Computed values

the reaction Ru(C2H5)Cp(CO)2* → Ru(C2H4)Cp(CO)2* + H* on Ru(0001) precovered with 10.1 O per nm², 1.59 nm² cell by harmonic transition-state theory on r²SCAN+rVV10//rev-vdW-DF2 (remark: the same calculation in rev-vdW-DF2 missed its lab check on clean surfaces' barriers; may be too fast, as any rise to the separated fragments isn't counted) => log10 of the forward rate constant in s⁻¹ (200 °C) 4.1, log10 of the forward rate constant in s⁻¹ (300 °C) 6.0, log10 of the forward rate constant in s⁻¹ (400 °C) 7.3